First-principles data

NbPdCu4 (F-43m), neutral Cu-on-Pd antisite, 24-atom cell, from the pure elements
functional: rVV10
remark: doubtful: it includes the strain energy of another functional's geometry
formation energy: 1.06 eV

cubic AlIrV6 (Pm-3), neutral vanadium-on-iridium antisite defect, supercell size: 32 atoms, reference: pure elements
functional: optB88-vdW
remark: doubtful: it includes the strain energy of another functional's geometry
formation energy: 2.06 eV

monoclinic Al9Co2Y3 (C2/m), neutral aluminum-on-yttrium antisite defect (12-fold site), supercell size: 28 atoms, reference: pure elements
functional: DFT (r2SCAN)
formation energy: 2.89 eV

tetragonal Ag2Au (I41/amd), neutral vacant silver site (next to 8 Ag and 4 Au), in the silver-rich limit, using a cell of 24 atoms
functional: DFT (r2SCAN)
formation energy: 0.81 eV

ZrGe2Si3N8 (Cc), neutral Ge interstitial, 28-atom cell, from the pure elements
functional: DFT (PBEsol)
formation energy: 2.96 eV

tetragonal CaPd3Sb4Sr2 (P-4m2), neutral palladium-on-antimony antisite defect (site 2 of 3), supercell size: 30 atoms, reference: pure elements
functional: SOGGA11
remark: doubtful: it includes the strain energy of another functional's geometry
formation energy: 0.48 eV

monoclinic AlAs6B3Ga2 (Cm), neutral vacant boron site (site 3 of 3), supercell size: 48 atoms, reference: pure elements
functional: optPBE-vdW
remark: doubtful: it includes the strain energy of another functional's geometry
formation energy: 1.20 eV

rhombohedral La2RuZn3 (R-3m), neutral vacant ruthenium site, supercell size: 24 atoms, reference: pure elements
functional: DFT (PBEsol)
formation energy: 1.02 eV

La2Ir4CoAs3 (P-4m2), neutral Ir vacancy (site 1 of 3), 30-atom cell, from the pure elements
functional: DFT (PBEsol)
formation energy: 0.69 eV

tetragonal Cs2PtCl4 (cesium tetrachloroplatinate(II)) (P4/mmm), neutral vacant cesium site, supercell size: 28 atoms, reference: pure elements
functional: DFT (r2SCAN)
formation energy: 4.83 eV

trigonal HgMg2S8Zn5 (P3m1), neutral vacant sulfur site (site 8 of 8), supercell size: 64 atoms, reference: pure elements
functional: mBEEF
remark: doubtful: it includes the strain energy of another functional's geometry
formation energy: 4.29 eV

orthorhombic Te4V (Cccm), neutral vacant vanadium site, in the vanadium-rich limit, using a cell of 30 atoms
functional: DFT (r2SCAN)
formation energy: 1.70 eV